Simulation summary

Compound	Symmetry	Functional	Remark	Mean electron effective mass [electron masses]
orthorhombic Bi2S2Te	Immm	rSCAN	doubtful	0.18